Simulation summary

With ωB97M-V//ωB97X-D3(BJ), we obtain for the gas-phase dissociation ZrCl3(NHMe) → ZrCl3 + NHMe (remark: not checked against measurements) a bond dissociation energy at 0 K of 4.01 eV.
With B2GP-PLYP-D3(BJ)//ωB97X-D3(BJ), we obtain for cleavage of the InH3–C2H4 bond in gas-phase InH3(C2H4) (remark: not checked against measurements) a bond dissociation energy at 0 K of 0.35 eV.
Calculations on SiClI3 → SiClI2 + I (gas phase) with r²SCAN-D4//ωB97X-D3(BJ) (remark: not checked against measurements) yield a bond dissociation energy at 0 K of 2.75 eV.
With ωB97M-V//ωB97X-D3(BJ), we obtain for FeOCl2 → FeCl2 + O (gas phase) (remark: not checked against measurements; unsure, as CCSD(T) disagrees) a bond dissociation energy at 0 K of 1.81 eV.
With r²SCAN-D4//ωB97X-D3(BJ), we obtain for the gas-phase dissociation Nb(NEt2)3 → Nb(NEt2)2 + NEt2 (remark: not checked against measurements) a bond dissociation energy at 0 K of 3.00 eV.
With ωB97M-V//ωB97X-D3(BJ), we obtain for the gas-phase dissociation AlMe2(NH3) → AlMe(NH3) + CH3 (remark: not checked against measurements) a bond dissociation energy at 0 K of 2.18 eV.
With r²SCAN-D4//ωB97X-D3(BJ), we obtain for SnH2(NH3) → SnH(NH3) + H (gas phase) (remark: not checked against measurements) a bond dissociation energy at 0 K of 2.69 eV.
With r²SCAN-D4//ωB97X-D3(BJ), we obtain for the gas-phase dissociation Ga(NEt2)3 → Ga(NEt2)2 + NEt2 (remark: not checked against measurements) a bond dissociation energy at 0 K of 2.81 eV.